Simulation summary

Task: estimate the r2SCAN+U result for Li2Mn2O11Si4 (space group P-1) (remark: the magnetic order is undecided).
Answer: magnetization M 0.00 μ_B/atom

Task: estimate the HSE06 hybrid DFT result for Cu8O16PdSr7 (space group C2/m) (remark: the magnetic order is undecided).
Answer: magnetization M 0.06 μ_B/atom